With r2SCAN + transition-state theory with r2SCAN vibrations, we obtain for tetragonal Al₃Hf [I4/mmm, #139] (stoichiometric, D0_22 structure) (remark: this method missed its lab check on diffusion in compounds; a lower path may exist) an E_a of Al net-transport diffusivity (not tracer) at 300 °C, ⊥ c of 2.15 eV, a lg(D_⊥c/(cm²/s)) of Al, net-transport non-tracer diffusivity, T = 100 °C of -31.0, a lg(D_⊥c/(cm²/s)) of Al, net-transport non-tracer diffusivity, T = 300 °C of -20.9, a lg(D_⊥c/(cm²/s)) of Al, net-transport non-tracer diffusivity, T = 400 °C of -18.1, an in-plane (basal) D_0 for net mass transport of Al, non-tracer of 0.01 cm²/s and a ΔV* for Al diffusion ⊥ c (net transport, not tracer) of 0.32 atomic volumes.